Simulation summary

## BaVAs2O8 (P21/c)
r2SCAN+U results
mean atoms-in-molecules (AIM) charge on Ba: 1.73 e
mean atoms-in-molecules (AIM) charge on V: 2.14 e
mean atoms-in-molecules (AIM) charge on As: 2.82 e
mean atoms-in-molecules (AIM) charge on O: -1.19 e